- Al [No. 225], random distribution of interstitial nitrogen, 5.8 per 100 lattice sites: PBEsol shortest distance from N to the nearest N 2.89 Å, shortest distance from N to the nearest Al 1.86 Å, shortest distance from Al to the nearest Al 2.67 Å